First-principles data

We ran r2SCAN on FeGeO in Amm2 and found that its nearest-neighbour Fe–O distance is 1.92 Å, its nearest-neighbour Ge–O distance is 2.15 Å and its nearest-neighbour Fe–Ge distance is 2.62 Å.